With GGA-PBEsol, we obtain for hexagonal ZrS in P6₃/mmc, hexagonal a lowest ω_opt(Γ) (< 0 if imaginary) of 179.3 cm^-1.